{"formula": "SrLaSi4", "sg": "I-4m2", "xc": "PET-MAD-S 1.6 (machine-learned potential)", "wavenumber of the lowest-lying optical phonon at the Brillouin zone centre (negative if imaginary) [1/cm]": 112.3}
{"formula": "Ge2 Rh2 Ti1", "sg": "I4/mmm, no. 139", "xc": "PET-OMat-S (machine-learned potential)", "wavenumber of the lowest-lying optical phonon at the Brillouin zone centre (negative if imaginary) [1/cm]": 54.79}
{"formula": "GeS2 (germanium disulphide)", "sg": "P3121, no. 152", "case": "ε_biax = -1.5% in the (0001) plane", "xc": "GGA-PBEsol", "wavenumber of the lowest-lying optical phonon at the Brillouin zone centre (negative if imaginary) [1/cm]": 59.24}
{"formula": "Cd3 S3 Se2 Zn2", "sg": "R3m, no. 160", "xc": "PET-OMat-S (machine-learned potential)", "wavenumber of the lowest-lying optical phonon at the Brillouin zone centre (negative if imaginary) [1/cm]": 30.00, "lattice thermal conductivity (κxx + κyy + κzz)/3 at 300 K [W/(m K)]": 8.725, "basal-plane (⊥ c) lattice thermal conductivity at T = 300 K [W/(m K)]": 9.473, "direction-averaged lattice contribution to the thermal conductivity at 300 K with every element isotopically pure [W/(m K)]": 9.055}